{"formula": "K2Se3", "sg": "Cmc21", "case": "-3% biaxial strain in the (010) plane", "xc": "DFT-LDA", "longest K–X distance (X = first-shell neighbor) [Å]": 3.688, "out-of-plane strain ε⊥ for the (010) orientation [%]": 2.907}
{"formula": "KAgAlF5", "sg": "Pmmm", "xc": "GGA-PBEsol", "longest K–X distance (X = first-shell neighbor) [Å]": 2.982}